DFT results

When Ge₀.₂₂Te₀.₇₈O₂ glass is calculated with r2SCAN with HSE06's shift (remark: a learned potential made the glass), the theoretical Tauc bandgap Eg is 3.768 eV and the refractive index at 633 nm is 2.075.
We ran r2SCAN with HSE06's shift on Si₀.₅₆Y₀.₃₁B₀.₁₃O₁.₇₈ glass (remark: a learned potential made the glass) and found that its theoretical Tauc bandgap Eg is 6.667 eV and its refractive index at 633 nm is 1.664.
When hafnium silicon zirconium oxynitride glass (Si/(Hf+Si+Zr) = 0.2, Zr/(Hf+Si+Zr) = 0.13, N/(N+O) = 0.27) is calculated with r2SCAN with HSE06's shift (remark: a learned potential made the glass), the theoretical Tauc bandgap Eg is 3.960 eV and the refractive index at 633 nm is 2.189.
We ran r2SCAN with HSE06's shift on Ta₀.₄₄Ti₀.₃₉Ge₀.₁₇O₂.₂₂ glass (remark: a learned potential made the glass) and found that its theoretical Tauc bandgap Eg is 4.349 eV and its refractive index at 633 nm is 2.139.
When Ge₀.₁₁Si₀.₂₉Te₀.₆ glass is calculated with r2SCAN with HSE06's shift (remark: a learned potential made the glass; this method failed a lab check: Tauc gap, between like materials), the theoretical Tauc bandgap Eg is 1.102 eV.
When amorphous Si90Li10 oxide is calculated with r2SCAN with HSE06's shift (remark: a learned potential made the glass), the theoretical Tauc bandgap Eg is 7.776 eV and the refractive index at 633 nm is 1.479.
When zirconium hafnium oxynitride glass (Hf/(Zr+Hf) = 0.33, N/(N+O) = 0.38) is calculated with r2SCAN with HSE06's shift (remark: a learned potential made the glass), the theoretical Tauc bandgap Eg is 3.198 eV and the refractive index at 633 nm is 2.468.
When silicon strontium boron oxynitride glass (Sr/(Si+Sr+B) = 0.25, B/(Si+Sr+B) = 0.13, N/(N+O) = 0.39) is calculated with r2SCAN with HSE06's shift (remark: a learned potential made the glass), the theoretical Tauc bandgap Eg is 5.080 eV and the refractive index at 633 nm is 1.733.
We ran r2SCAN with HSE06's shift on Ta₀.₅₅Ge₀.₄Zn₀.₀₅O₂.₂₃ glass (remark: a learned potential made the glass) and found that its theoretical Tauc bandgap Eg is 4.878 eV and its refractive index at 633 nm is 1.922.
We ran r2SCAN with HSE06's shift on Si₀.₈₅P₀.₁₅O₂.₀₈ glass (remark: a learned potential made the glass) and found that its theoretical Tauc bandgap Eg is 7.955 eV and its refractive index at 633 nm is 1.483.
We ran r2SCAN with HSE06's shift on Hf₀.₄₄Al₀.₃₂Si₀.₂₄O₁.₈₄ glass (remark: a learned potential made the glass) and found that its theoretical Tauc bandgap Eg is 5.948 eV and its refractive index at 633 nm is 1.812.
We ran r2SCAN with HSE06's shift on Zr₀.₆La₀.₄O₁.₈ glass (remark: a learned potential made the glass) and found that its theoretical Tauc bandgap Eg is 5.212 eV and its refractive index at 633 nm is 2.115.
When Zr₀.₇₄Si₀.₂₆O₂ glass is calculated with r2SCAN with HSE06's shift (remark: a learned potential made the glass), the theoretical Tauc bandgap Eg is 5.299 eV and the refractive index at 633 nm is 2.006.
When Si₀.₅₇P₀.₁₆Ti₀.₁₅La₀.₁₂O₂.₀₂ glass is calculated with r2SCAN with HSE06's shift (remark: a learned potential made the glass), the theoretical Tauc bandgap Eg is 4.682 eV and the refractive index at 633 nm is 1.649.
We ran r2SCAN with HSE06's shift on Ge₀.₄₆Te₀.₅₄O₂ glass (remark: a learned potential made the glass) and found that its theoretical Tauc bandgap Eg is 3.872 eV and its refractive index at 633 nm is 1.965.
When aluminum silicon oxynitride glass (Si/(Al+Si) = 0.06, N/(N+O) = 0.28) is calculated with r2SCAN with HSE06's shift (remark: a learned potential made the glass), the theoretical Tauc bandgap Eg is 4.742 eV and the refractive index at 633 nm is 1.787.
When Si₀.₃₂Sb₀.₃₃Te₀.₃₅ glass is calculated with r2SCAN with HSE06's shift (remark: a learned potential made the glass; this method failed a lab check: Tauc gap, between like materials), the theoretical Tauc bandgap Eg is 0.496 eV.
We ran r2SCAN with HSE06's shift on Ge₀.₃₃As₀.₂₇Te₀.₂₂Se₀.₁₈ glass (remark: a learned potential made the glass; this method failed a lab check: Tauc gap, between like materials) and found that its theoretical Tauc bandgap Eg is 0.687 eV.
When amorphous Ta43Hf36Si21 oxide is calculated with r2SCAN with HSE06's shift (remark: a learned potential made the glass), the theoretical Tauc bandgap Eg is 4.905 eV and the refractive index at 633 nm is 1.960.
We ran r2SCAN with HSE06's shift on Zr₀.₅₈Pb₀.₃₇Ba₀.₀₅O₁.₅₈ glass (remark: a learned potential made the glass) and found that its theoretical Tauc bandgap Eg is 3.457 eV and its refractive index at 633 nm is 2.233.
When Ge₀.₄₄Te₀.₃₂Se₀.₂₄ glass is calculated with r2SCAN with HSE06's shift (remark: a learned potential made the glass; this method failed a lab check: Tauc gap, between like materials), the theoretical Tauc bandgap Eg is 0.607 eV.
When amorphous Al53Y39Si8 oxide is calculated with r2SCAN with HSE06's shift (remark: a learned potential made the glass), the theoretical Tauc bandgap Eg is 5.764 eV and the refractive index at 633 nm is 1.784.
We ran r2SCAN with HSE06's shift on Hf₀.₇₉Ba₀.₁₂Al₀.₀₉O₁.₈₃ glass (remark: a learned potential made the glass) and found that its theoretical Tauc bandgap Eg is 5.565 eV and its refractive index at 633 nm is 1.997.
When zirconium hafnium silicon oxynitride glass (Hf/(Zr+Hf+Si) = 0.29, Si/(Zr+Hf+Si) = 0.24, N/(N+O) = 0.09) is calculated with r2SCAN with HSE06's shift (remark: a learned potential made the glass), the theoretical Tauc bandgap Eg is 4.536 eV and the refractive index at 633 nm is 2.070.
When Hf₀.₆₄Si₀.₂₂Zr₀.₁₄O₂ glass is calculated with r2SCAN with HSE06's shift (remark: a learned potential made the glass), the theoretical Tauc bandgap Eg is 5.417 eV and the refractive index at 633 nm is 1.988.
When amorphous Sn52In26Ga22 oxide is calculated with r2SCAN with HSE06's shift (remark: a learned potential made the glass), the theoretical Tauc bandgap Eg is 2.270 eV and the refractive index at 633 nm is 2.067.
When Hf₀.₈Ti₀.₁₃Ta₀.₀₇O₂.₀₄ glass is calculated with r2SCAN with HSE06's shift (remark: a learned potential made the glass), the theoretical Tauc bandgap Eg is 4.228 eV and the refractive index at 633 nm is 2.141.
We ran r2SCAN with HSE06's shift on Hf₀.₈₃Al₀.₁₂Zr₀.₀₅O₁.₉₄ glass (remark: a learned potential made the glass) and found that its theoretical Tauc bandgap Eg is 5.549 eV and its refractive index at 633 nm is 2.076.
We ran r2SCAN with HSE06's shift on Y₀.₆₅Sr₀.₃Al₀.₀₅O₁.₃₅ glass (remark: a learned potential made the glass) and found that its theoretical Tauc bandgap Eg is 4.957 eV and its refractive index at 633 nm is 1.921.
We ran r2SCAN with HSE06's shift on silicon strontium oxynitride glass (Sr/(Si+Sr) = 0.07, N/(N+O) = 0.78) (remark: a learned potential made the glass) and found that its theoretical Tauc bandgap Eg is 4.968 eV and its refractive index at 633 nm is 1.922.
When Ta₀.₇Si₀.₃O₂.₃₅ glass is calculated with r2SCAN with HSE06's shift (remark: a learned potential made the glass), the theoretical Tauc bandgap Eg is 4.929 eV and the refractive index at 633 nm is 1.929.
We ran r2SCAN with HSE06's shift on La₀.₅₄Si₀.₂₈Ta₀.₁₈O₁.₈₂ glass (remark: a learned potential made the glass) and found that its theoretical Tauc bandgap Eg is 5.478 eV and its refractive index at 633 nm is 1.931.